First-principles data

Y3AlN [Pm-3m], +1.6% biaxial strain in the (111) plane, other dimensions held | HSE06 | calculated energy band gap 0.00 eV